1. Mn₄B₆O₁₃ (space group I4̄3m), (100) surface plane: r2SCAN+U surface energy 1.7 J/m2
2. La₂NiMnO₆ (space group P2₁/c), (112̄) surface plane: r2SCAN+U surface energy 1.4 J/m2
3. alpha-Ta5Si3 (space group I4/mcm), (114) surface: r2SCAN surface energy 2.7 J/m2
4. Si3C2S2 (space group P-4m2), (101) surface: r2SCAN+D4 (remark: may be polar) surface energy 1.9 J/m2
5. Tl₂BiInSe₄ (space group R3̄m), (011̄5) surface plane: r2SCAN surface energy 0.3 J/m2
6. CoOs2As4P2 (space group P-1), (20-3) surface, no spin: r2SCAN surface energy 1.4 J/m2
7. Nd₂SbO (space group P4/nmm), (110) surface plane: r2SCAN surface energy 0.9 J/m2
8. ZnSc₁₂N₁₃ (space group I4/m), (100) surface plane: r2SCAN surface energy 1.5 J/m2
9. NiWO(PO₄)₂ (space group Pnma), (001) surface plane: r2SCAN+U surface energy 0.5 J/m2
10. SrHf₃S₆ (space group C2/m), (131) surface plane: r2SCAN+rVV10 surface energy 0.6 J/m2
11. Cs₂PbCl₂F₂ (space group I4/mmm), (001) surface plane: r2SCAN+rVV10 surface energy 0.2 J/m2
12. ScTi₂B₆ (space group R3̄m), (101̄2) surface plane: r2SCAN surface energy 3.3 J/m2
13. Pd3Pb2Sb (space group P63/mmc), (11-20) surface: r2SCAN surface energy 0.8 J/m2
14. NaY₂MgIrH₁₂ (space group R3m), (0001) surface plane: r2SCAN (remark: may be polar) surface energy 0.6 J/m2
15. TlFeO₃ (space group Pnma), (120) surface plane: r2SCAN+U surface energy 1.1 J/m2
16. Cs₂AlRe(CN)₆ (space group Fm3̄m), (410) surface plane: r2SCAN+rVV10 surface energy 0.8 J/m2